1. bare Mo(110), reaction MoO2Cl2 → MoO2Cl* + Cl* at a full inhibitor layer of trimethylamine (bound by NMe3 → C3H8N* + ½ H2; 3.3 per nm²), 1.54 nm² cell: rev-vdW-DF2//r²SCAN+rVV10 (remark: not checked against measurements) reaction energy before product desorption, relative to the separated reactants -3.76 eV
2. gaseous GeMeBr3, name: tribromo(methyl)germane: ωB97M-V//ωB97X-D3(BJ) Br 4p contribution to the hole orbital after ionisation without geometry relaxation 100 %, r.m.s. radius of the orbital that loses an electron on vertical ionisation 2.5 angstrom
3. diamond cubic elemental silicon in #227, platinum–hydrogen defect pair (Pt_{Si}–H_{i}), charge 0, spin 1/2, about Cs symmetry, nucleus: Si with 3 Si at 2.35 to 2.37 Å and 1 Pt at 2.38 Å, 2.38 Å from the atom with the most spin: DD-PBE0 on HSE06 geometries integrated spin magnetization in the atom's Voronoi volume 0.018 electrons
4. indium gallium zinc oxide in #10, aluminum–aluminum defect pair (AlGa–AlGa), Ga and Zn ordered in rows, charge 0: r²SCAN Bader charge of one O atom 0.8 Å from the defect center -1.56 e, ⟨q_Bader⟩ over 2 O atoms at 2.4 Å from the defect centre -1.44 e, ⟨q_Bader⟩ over 2 O atoms at 2.5 Å from the defect centre -1.41 e, ⟨q_Bader⟩ over 2 O atoms at 2.6 Å from the defect centre -1.37 e, Bader charge of one Zn atom 2.7 Å from the defect center 1.32 e, ⟨q_Bader⟩ over 2 O atoms at 3.3 Å from the defect centre -1.43 e
5. Tc + Os system (two neutral atoms in free space), lowest electronic state found, spin-unrestricted: scalar-relativistic r²SCAN ⟨S²⟩ at 0.8 Å 4.08, ⟨S²⟩ at 0.9 Å 3.82, ⟨S²⟩ at 1 Å 3.79, ⟨S²⟩ at 1.1 Å 3.78, ⟨S²⟩ at 1.2 Å 3.76, ⟨S²⟩ at 1.3 Å 3.76
6. clean cobalt (0001) surface, ordered monolayer of the sulfonic acid C8H18O3S (R-SO3H → RSO3* + ½ H2, R = octyl), 3.81 molecules per nm², 1 per cell: rev-vdW-DF2 (remark: this kind of calculation missed its lab check) adlayer thickness from the outermost atom of the uncoated surface to that of the adsorbates, disregarding hydrogen 9.7 angstrom
7. amorphous In-Ga-Zn-O (In:Ga:Zn = 2:1:1), Ga atom (bonded to 5 O; 2.77 Å from the defect) at an O vacancy holding two H (charge 0; as two H on metals; the missing O was bonded to 2 Ga and 1 Zn; nearest metals Ga at 1.9 Å, Zn at 1.9 Å, Ga at 2.2 Å, Ga at 2.8 Å and In at 3.6 Å): r²SCAN (remark: such values missed their lab check; a learned potential made the glass; includes a lasting rearrangement of the glass; the sign means little, as η is near 1) ⁷¹Ga C_Q 7.9 MHz, η (EFG) 0.95
8. hexagonal copper monoselenide, r2SCAN structure: r²SCAN with spin–orbit coupling average carrier speed at the Fermi level 5.32 ×10⁵ m/s
9. CH2OH(ads) → CH2(ads) + OH(ads) on Ir(111): optB88-vdW//rev-vdW-DF2 (remark: not checked against measurements) reaction energy for separately adsorbed reactants and products 0.13 eV
10. gaseous Zn(C5H14N2)Cl2 (C5H14N2 has SMILES CN(C)CCCN), from the crystal with space group P21/c, 8 formula units per primitive cell: rev-vdW-DF2 electric dipole moment 8.35 D, mean bond length ⟨d(Zn–Cl)⟩ 2.198 angstrom, mean bond length ⟨d(Zn–N)⟩ 2.136 angstrom
11. non-crystalline Y2O3 layer over a non-crystalline SiO2 underlayer, O atom (bonded to 2 Si at 1.64 Å and 1 Y at 2.52 Å; 1.3 Å into the amorphous SiO2 from the interface) in a stack: HSE06 ΔSCF (remark: atoms' shifts narrowly missed their lab check; one small model of the interface; includes this model's interface dipole) ΔBE(O 1s) vs. the amorphous Y2O3 interior mean 3.72 eV
12. 4H-carborundum, arsenic–carbon defect pair (As_{Si}–C_{i}), 4H polytype, charge -1, on the Si site with 4 C at 1.89 to 1.90 Å: r²SCAN Bader charge of one Si atom 2.7 Å from the defect center 2.79 e, Bader charge of one Si atom 2.9 Å from the defect center 2.77 e, Bader charge of one Si atom 3.1 Å from the defect center 2.75 e, Bader charge of one Si atom 3.2 Å from the defect center 2.77 e, Bader charge of one C atom 3.2 Å from the defect center -2.72 e, Bader charge of one C atom 3.3 Å from the defect center -2.72 e